Calculated properties

DD-RSH-CAM run on BeNa2B2O5 [C2/c, No. 15] finished: calculated band gap = 9.8 eV
DFT-HSE06 run on CaPd3P16F48 [R3m] finished: calculated band gap = 1.4 eV
DFT-HSE06 run on CsLaCdTe3 [Cmcm] finished: calculated band gap = 2.4 eV
DFT-PBEsol run on CaTi2SnO6 [Pmn21] finished: calculated band gap = 1.1 eV